Simulation summary

r2SCAN run on AuBiInNi₃ in P3m1, (112̄0) facet, thickness t = 8.8 Å finished: avg. NN distance r_NN = 2.601 Å, film thickness (nucleus to nucleus) = 7.827 Å, shortest interatomic distance = 2.562 Å
GFN1-xTB (tight binding) run on MoS₈WZr₂ in Pm, neutral S vacancy defect (Vac_S) (site 2 of 8), 24-site supercell (remark: doubtful: it relaxed to a cell whose proportions differ from the given one's by over 8%) finished: density of electronic states g(E) within roughly 0.4 eV on either side of the Fermi level = 0.610 states/eV per atom
r2SCAN run on SnGe3 in Cmcm finished: calculated band gap = 0.00 eV
r2SCAN+D3(BJ) run on As₃In₆NP₂ in P1, neutral P vacancy defect (Vac_P) (site 2 of 2), 24-atom host supercell, chemical potentials taken from the elemental phases finished: formation energy = 2.44 eV
r2SCAN+D3(BJ)-ATM run on Ga₄NP₂Sb in P3m1, (112̄0) facet, thickness t = 5.7 Å finished: surface formation energy = 0.52 J m-2
r2SCAN run on BaPd₆Sb₄ in P6̄m2, As atom occupying a Sb lattice site (As_Sb) (9-fold site), 1 out of 12 finished: ΔE_sub = 0.42 eV
PBEsol run on Na₂NbS₄V in P6̄m2, neutral S vacancy defect (Va_S) (6-fold site), 32-atom host supercell, chemical potentials taken from the elemental phases finished: formation energy = 3.86 eV
r2SCAN run on Ba3Ga2Si2 in Immm, neutral Ga vacancy, 35-atom cell finished: density of electronic states g(E) within roughly 0.4 eV on either side of the Fermi level = 0.453 states/eV per atom